DFT results

We ran optB86b-vdW on CoPtFeMn (space group P4mm) and found that its theoretical band gap is 0.00 eV.

When Si incorporated on the Sb sublattice (SiSb) (site 2 of 4) in Sb2SeTe2 (space group Cm) (12.5% Si doping) is calculated with rev-vdW-DF2, the lattice constant a is 20.13 Å, the lattice constant b is 4.175 Å, the lattice constant c is 7.194 Å, the mean distance from the doped site to its 6 nearest neighbours is 2.869 Å and the change in volume per atom is -2.621 %.

When NaIn3 (space group Fm-3m) is calculated with GGA-PBE (remark: doubtful: the cell and its end members may not have kept one structure), the energy of mixing from Na and In in the Im-3m structure is -96.16 meV/atom.

When the (11-20) surface of HfZrN2 (space group P-6m2) (7.9 Å film) is calculated with PET-OMAD-S (machine-learned potential), the surface energy is 2.53 J/m².

When a Hg3CdMgS5(100) slab (space group Imm2) (slab thickness = 4.1 Å) is calculated with r²SCAN, the electron affinity is 4.11 eV.

When In3SbS4 (space group I-43m) is calculated with PET-MAD-S 1.6 (machine-learned potential), the highest zone-centre vibration of the computed cell is 339.4 cm⁻¹.

We ran optB88-vdW on the (110) surface of Be2MnCo (space group Fm-3m) (5.6 Å film) and found that its density of states within about 0.2 eV of the Fermi level is 0.692 states/eV per atom, its spin polarisation near the Fermi level is -22.82 % and its largest spin moment on one atom is 3.028 μB.

When a matlockite-type BaFCl(100) slab (slab thickness = 11.1 Å) is calculated with HSE06@PBE, the theoretical smallest direct gap is 6.148 eV.

We ran HSE06@PBE on Tl2KCsF6 (space group F-43m) and found that its theoretical band gap is 3.01 eV.

When SnGeSi6O16 (space group C2/m) is calculated with GGA-PBEsol, the theoretical band gap is 3.11 eV.

When Sb incorporated on the Ti sublattice (SbTi) in ilmenite-type TiMgO3 (1 in every 8 substituted) is calculated with GGA-PBE (remark: doubtful), the substitution energy is 6.70 eV.

We ran GGA-PBEsol on ZrCo2Si2 (space group I4/mmm) and found that its density of states within about 0.4 eV of the Fermi level is 0.569 states/eV per atom.

When an AlLiS2(11-20) slab (space group R3m) (slab thickness = 9.5 Å) is calculated with HSE06@PBE, the ionization potential is 6.67 eV.

We ran MS2 on a Pd2CaGe2(100) slab (space group I4/mmm) (slab thickness = 8.5 Å) and found that its density of states within about 0.2 eV of the Fermi level is 0.527 states/eV per atom.

When a CuTi(110) slab (space group P4/mmm) (slab thickness = 9.3 Å) is calculated with DFT-LDA, the density of states within about 0.2 eV of the Fermi level is 1.399 states/eV per atom.

We ran PBE+D3(BJ) on a 2D form of WSeTe (space group P-3m1) (3-layer stack) (remark: doubtful) and found that its electron affinity is 4.10 eV.

We ran rev-vdW-DF2 on a CuAu-type PtNi(110) slab (slab thickness = 17.1 Å) (remark: doubtful: it includes the strain energy of another functional's geometry) and found that its surface energy is 2.40 J/m².

We ran DFT-LDA on a neutral interstitial He atom (He_i) in GeSi3O8 (space group Cmmm) (relative to the pure elements, supercell of 24 atoms) (remark: doubtful: it includes the strain energy of another functional's geometry) and found that its formation energy is 2.67 eV.

When Hf3S3TeSe2 (space group P31m) is calculated with GLLB-SC, the mean electron effective mass is 0.54 electron masses.

When a rock salt YN(001) slab (slab thickness = 12.3 Å) is calculated with PW91, the ionization potential is 3.23 eV.

We ran GGA-PBEsol on a 2D form of BiSbTe3 and found that its ionization potential is 5.15 eV.

We ran PET-OMat-S (machine-learned potential) on a Ti7Hf2(010) slab (space group Amm2) (slab thickness = 20.4 Å) and found that its surface energy is 1.82 J/m².

We ran GGA-PBEsol on a Cr2BaAs2(101) slab (space group I4/mmm) (slab thickness = 7.6 Å) (remark: not the ground state; doubtful) and found that its density of states within about 0.2 eV of the Fermi level is 0.722 states/eV per atom, its spin polarisation near the Fermi level is 14.65 % and its largest spin moment on one atom is 2.167 μB.

When a face-centered cubic Zn(001) slab (slab thickness = 7.7 Å) is calculated with GGA-PBEsol (remark: doubtful: the k-mesh, or the interpolation on it, may be too coarse), the density of states within about 0.2 eV of the Fermi level is 0.314 states/eV per atom.